DFT results

V_O defect in the interface region of a-HfO2 on a-In2O3, 4.2 Å into the amorphous In2O3 from interface 2, at a site bonded to 4 In
functional: HSE06
remark: one site in one model; one charge is only metastable; the defect moves or rebonds away from this site; not converged with the cell's size; a lower structure may be missing; this method missed its lab check
thermodynamic charge-state transition energy (+2/0) measured from the valence band top of amorphous In2O3: 3.50 eV
E_CBM(a-In2O3) − ε(+2/0): -1.47 eV
thermodynamic charge-state transition energy (+2/0) measured from the valence band top of amorphous HfO2: 3.57 eV
E_CBM(a-HfO2) − ε(+2/0): 1.99 eV